First-principles data

compound & space group & method & remark & hole conductivity effective mass (directional harmonic mean) [m_e] \\
\hline
ScAl$_{4}$Sb$_{5}$ & I$\bar{4}$ & r2SCAN & - & 0.465 \\
LiCaSeCl & R3m & PBEsol & doubtful & 2.398 \\
Cd$_{4}$ZnS$_{2}$Te$_{3}$ & R3m & r2SCAN & - & 0.253 \\
Bi$_{2}$S$_{2}$Te & C2/m & N12 & - & 0.939 \\